{"compound": "a-SiO2 (4.1 OH/nm²)", "system": "reaction O-H* + HfCp2Cl2 → O-Hf(C5H5)2Cl* + HCl (HfCp2Cl2 = dichlorobis(cyclopentadienyl)hafnium) at a full inhibitor layer of bis(dimethylamino)dimethylsilane (bound by SiMe2(NMe2)2 + H* → SiC4H12N* + C2H7N; 2.1 per nm²), cell footprint 1.45 nm², gas pressure set to 10 Pa", "method": "transition-state theory on ωB97M-V//r2SCAN+rVV10", "remark": "not checked against measurements; an unconfirmed saddle; one patch of a glass that a learned potential made; the slab has a lower form; with estimated vibrations", "Arrhenius activation energy of the reaction from the adsorbed state (250 °C) [eV]": 1.49, "log10 of the rate constant of the reaction from the adsorbed state in s⁻¹ (250 °C)": -3.7, "log10 of the reverse rate constant in s⁻¹ (250 °C)": 11.2, "log10 of the reaction probability per collision (250 °C)": -12.9}